Calculated properties

Cu4Au3Ga (space group Immm) / r2SCAN meta-GGA / mean ε2 over 800–2500 nm (interband only, no Drude term) 53
HoNa2NdO4 (space group I-4m2) / r2SCAN meta-GGA / mean atomic volume 14.3 Å³ per atom
La2N3Ni (space group Immm) / r2SCAN meta-GGA / R at λ = 450 nm 27 % / R at λ = 550 nm 32 % / R at λ = 633 nm 31 % / R at λ = 650 nm 31 %
GaInLa (space group Imma) / r2SCAN meta-GGA / Im ε_inter at ħω = 3 eV 14 / Im ε_inter at ħω = 5 eV 8.9
Cl6CrSnTl (space group P312) / r2SCAN+U+rVV10 / mean atomic volume 29.3 Å³ per atom
CaSb5Sc4 (space group Immm) / r2SCAN+rVV10 / elastic modulus c11 103 GPa / elastic modulus c12 22.7 GPa / elastic modulus c13 67.6 GPa / elastic modulus c22 148 GPa / elastic modulus c23 21.2 GPa / elastic modulus c33 106 GPa
MnHf2S4 (space group C2/m) / r2SCAN meta-GGA / calculated band gap including spin-orbit coupling 0.00 eV
CaPtGe (space group Imm2) / r2SCAN meta-GGA / mean Bader basin volume V_Bader of Ca 12.9 Å³ / mean Bader basin volume V_Bader of Pt 26.6 Å³ / mean Bader basin volume V_Bader of Ge 19.8 Å³
Pd9Ta2Y (space group P4/mmm) / r2SCAN meta-GGA / mean atomic volume 15.8 Å³ per atom
B2O16PdS4 (space group P-1) / r2SCAN+rVV10 / valence-band separation E_v1 − E_v2 0.57 eV
Na2LaBiS4 (space group P2/m) / r2SCAN shifted to the HSE06 gap + SOC / calculated blueshift of the absorption onset from the bandgap 0.30 eV / absorption threshold for vertical transitions at α = 10 μm⁻¹ 2.75 eV / direct absorption coefficient at 589 nm 0.00 per μm / maximum theoretical PV efficiency for a 0.5-micrometer-thick absorber (direct absorption only) 11.8 %
Ni3Sc2Si (space group R-3m) / r2SCAN meta-GGA / Ni quadrupolar coupling magnitude 4.92 MHz / highest nuclear quadrupole resonance frequency of nickel 2.64 MHz / V_zz at the Si nucleus -0.12 ×10²¹ V/m² / asymmetry parameter of the electric field gradient at Si 0.00